clean InAs(110) surface, surface As atom (bonded to H and 3 In; 0.4 Å below the adsorbate-free surface's top heavy atom) beside the adsorbed product of the step H2S → SH* + H* (H2S dissociates at a bond to H), coverage 0.64 per nm² by r²SCAN+rVV10 (remark: the product may have lower forms) -> d(As–H) 1.51 angstrom, shortest As–In bond length 2.63 angstrom, largest bond length d(As–In) 2.75 angstrom